MACE-MPA-0+D3(BJ) (machine-learned potential) predicts that Ca2C4N4SeS3 in P1 has a formation energy of -0.5 eV per atom.

r2SCAN+D3(BJ) predicts that Mg2Cd3ZnO6 in C2 has a formation energy of -1.7 eV per atom.

rVV10 gives NbHfS4 in P-6m2 a formation energy of -1.3 eV per atom.

r2SCAN predicts that Ba3SiO in Imma has a formation energy of -1.4 eV per atom.

r2SCAN+SOC gives Zr2WMo3N6 in P312 a formation energy of -0.8 eV per atom.

rMS-RPBEl predicts that Ag3NbS3Se in R3m has a formation energy of -0.4 eV per atom.

optB86b-vdW predicts that K2ZnSnBi2 in P3m1 has a formation energy of -0.2 eV per atom.

MACE-MPA-0 (machine-learned potential) gives ScZrRh2 in P4/mmm a formation energy of -0.9 eV per atom.

LDA gives Ba2SrSiO5 in I4/mcm (remark: doubtful: it includes the strain energy of another functional's geometry) a formation energy of -3.3 eV per atom.

MS-PBEl gives ZrSn6 in Fm-3m a formation energy of -0.1 eV per atom.

HSE06 gives SnPb5S2Te4 in Cm a formation energy of -0.4 eV per atom.

PBEsol gives InAl2As2Bi in P3m1 a formation energy of -0.2 eV per atom.

PBEsol predicts that Nb4Ta3TiSi4 in C2/m has a formation energy of -0.5 eV per atom.

r2SCAN predicts that Na2TlGaSe6 in Cm has a formation energy of -0.5 eV per atom.

r2SCAN predicts that RuNi3Al4 in P4/mmm has a formation energy of -0.7 eV per atom.

SG4 predicts that LuScIn4S8 in C2/m has a formation energy of -0.9 eV per atom.

LDA gives CaMg2Se3 in Immm (remark: doubtful: it includes the strain energy of another functional's geometry) a formation energy of -1.5 eV per atom.

PBEsol gives BaCa3Se4 in Pm-3m a formation energy of -2.0 eV per atom.

r2SCAN+D3(BJ)+SOC gives ordered ZnSe0.5Te0.5 in I-42d a formation energy of -0.7 eV per atom.

r2SCAN+SOC gives MgHgTe2 in P3m1 (remark: doubtful: it includes the strain energy of another functional's geometry) a formation energy of -0.6 eV per atom.

LDA predicts that Cd3Hg2Se5 in R3m (remark: doubtful: it includes the strain energy of another functional's geometry) has a formation energy of -0.4 eV per atom.

HSE06 gives PbSiTe3 in P-31m (remark: doubtful: it includes the strain energy of another functional's geometry) a formation energy of -0.2 eV per atom.

TM predicts that RhCuAl2 in P63mc has a formation energy of -0.5 eV per atom.

TPSS predicts that Ti4B2PSe in P-6m2 (remark: doubtful: it includes the strain energy of another functional's geometry) has a formation energy of -0.9 eV per atom.